Simulation summary

At the rev-vdW-DF2 level, ordered Zn0.75Hg0.25S (P-43m) shows a formation energy of -0.7 eV/atom. According to SevenNet-l3i5 (machine-learned potential), ordered Mg0.75Hg0.25O (Cmmm) has a formation energy of -1.9 eV/atom.